According to DFT (PBEsol), the (010) Ti4In surface (Immm, #71) (5.8 Å thin film) has a DOS within ~0.2 eV of EF of 1.795 states/eV per atom.